DFT results

HSE06 + spin-orbit coupling predicts that electrons in Al2S3 (R-3c) has an absolute Seebeck coefficient S(T = 900 K) at doping level N = 1e+18 cm⁻³ of -605 μV/K, an absolute Seebeck coefficient S(T = 900 K) at doping level N = 1e+19 cm⁻³ of -408 μV/K, an absolute Seebeck coefficient S(T = 900 K) at doping level N = 1e+20 cm⁻³ of -219 μV/K and an absolute Seebeck coefficient S(T = 900 K) at doping level N = 1e+21 cm⁻³ of -104 μV/K. HSE06 + spin-orbit coupling gives holes in SrCaHf2O6 (Imm2) an absolute Seebeck coefficient S(T = 600 K) at doping level N = 1e+18 cm⁻³ of 785 μV/K, an absolute Seebeck coefficient S(T = 600 K) at doping level N = 1e+19 cm⁻³ of 587 μV/K, an absolute Seebeck coefficient S(T = 600 K) at doping level N = 1e+20 cm⁻³ of 391 μV/K and an absolute Seebeck coefficient S(T = 600 K) at doping level N = 1e+21 cm⁻³ of 211 μV/K.